Crystal	System	Theory	Remark	Decadic logarithm of the kinetic prefactor in s⁻¹ with the zero-point vibrational term at 25 °C	log10(k/s⁻¹) at 400 °C, with the molecule already next to the bond	log₁₀ k<sub>eff</sub> (effective rate per bond in s⁻¹, equilibrium with 1 bar gas, 400 °C)	Decadic logarithm of the kinetic prefactor in s⁻¹ with the zero-point vibrational term at 400 °C	log10(k/s⁻¹) at 900 °C, with the molecule already next to the bond	log₁₀ k<sub>eff</sub> (effective rate per bond in s⁻¹, equilibrium with 1 bar gas, 900 °C)
organosilicate glass (SiCOH) with two methyl groups to three Si (modelled as Si27C18O45H54)	reaction Si-O + HBr → Si-Br + H-O of one molecule with one Si-O bond, at one 1.63 Å bond picked for a low transition state, with the attacked Si bonded to 3 O and 1 C, and the leaving O to 2 Si at an angle of 140° to the bond	transition-state theory on r2SCAN+rVV10	not checked against measurements; the glass is a bond-switching model; rough, as the saddle's unstable mode wasn't resolved; no tunnelling or back reaction	10.2	2.0	-2.2	10.9	6.0	0.9